Crystal  Space group  System  Functional  DFT-PBE energy gap E_g [eV]
BaPaRhIr  Pmmn  compare: elements  DFT-PBE  0.00